DFT results

amorphous In-Ga-Zn oxide (In:Ga:Zn = 2:1:1), O atom (bonded to 3 In and 1 Ga; to 2 In and 1 Ga without the defect; 2.69 Å from the defect) at an O vacancy holding two H (charge 0; as two H on metals; the missing O was bonded to 4 In; nearest metals In at 1.9 Å, In at 2.4 Å, In at 2.6 Å, In at 3.5 Å and In at 3.6 Å); r2SCAN (remark: not checked against measurements; a learned potential made the glass; includes a lasting rearrangement of the glass; with the core hole its sign may differ); O 1s XPS binding energy shift (initial-state approximation) referenced to the mean of all O sites in the defect-free film 0.59 eV; initial-state O 1s core-level shift (CLS) from the same atom's binding energy in the pristine structure 0.88 eV
4H-SiC(000-1) with an adlayer of H, reaction SiH3(g) + H* → SiH4(g) (abstraction by a radical) at a surface C atom, 0.98 nm² cell; r²SCAN+rVV10 (remark: charges from the smooth valence density); atoms-in-molecules (Bader) charge on the reacting carbon in the activated complex -2.19 e; atoms-in-molecules (Bader) charge on the reacting hydrogen in the activated complex -0.41 e; atoms-in-molecules (Bader) charge on the reacting silicon in the activated complex 2.38 e
gas-phase dissociation GeH2(OMe2) → GeH2 + Me2O; B2GP-PLYP-D3(BJ)//ωB97X-D3(BJ) (remark: not checked against measurements); bond dissociation energy D_0 0.73 eV
(CH3)3CN/MoSi2(110) adlayer (tetragonal, Mo/Si-terminated substrate), 1.25 nm² cell; rev-vdW-DF2; surface work function at 0.8 adsorbates/nm² 3.92 eV; mean atoms-in-molecules (Bader) net charge per adsorbate at 0.8 per square nanometre -1.39 e; surface work function at 1.6 adsorbates/nm² 3.52 eV; mean atoms-in-molecules (Bader) net charge per adsorbate at 1.6 per square nanometre -1.39 e; surface work function at 2.4 adsorbates/nm² 3.25 eV; mean atoms-in-molecules (Bader) net charge per adsorbate at 2.4 per square nanometre -1.42 e